First-principles data

formula & symmetry & theory & remark & result \\
\hline
Al$_2$In$_3$P$_5$ & Imm2 & GGA-PBE & - & lattice constant a 4.076 Å; lattice constant b 20.44 Å; lattice constant c 5.761 Å \\
MoNbSe$_2$Te$_2$ & P$\bar{6}$m2 & GGA-PBE & doubtful: the average over energy may be far from the value at the Fermi level itself, and can even change the other way & density of states within about 0.4 eV of the Fermi level 0.501 states/eV per atom \\